Calculated properties

According to DFT-r2SCAN, a carbon dopant on a nitrogen site (CN) (site 5 of 6) in ScInN₂ (Pmm2) (16.7% C) (remark: doubtful: the moment doesn't fit the electron count, so bands are partly filled on this k-mesh) has a total magnetic moment per cell of 0.778 μB and a largest on-site spin moment of 0.287 μB.